Simulation summary

HSE06-D3(BJ)//r2SCAN+rVV10 with a CCSD(T) cluster correction predicts that the etch step (*O)SiF3 + HCl(g) → *OH + SiClF3(g) (HCl breaking the last Si-O back bond; once the site has reacted with 2 HF) on α-cristobalite SiO2(101) with 4.9 F per nm² (1.63 nm² cell) (remark: not checked against measurements) has an E_ads of the reactant (negative if bound) of -0.23 eV, a ΔE_rxn with reactants and products at infinite separation of 0.56 eV, a reaction energy from separated reactants to adsorbed products of 0.16 eV and a desorption energy of the gas-phase product of 0.40 eV.

r2SCAN+rVV10 predicts that the etch step (*Si)2SiBr2 + HBr(g) → (*Si)SiBr3 + *SiH (HBr breaking the Si-Si back bond; once the site has reacted with 1 Br2) on Si(100)-(2×1) surface with every surface dimer terminated by one Br per atom (lateral cell area of 1.18 nm²) (remark: not checked against measurements; includes the strain of a crowded layer; one ligand starts as a bridge to another atom) has a reactant adsorption energy before reaction (negative means binding) of -0.24 eV.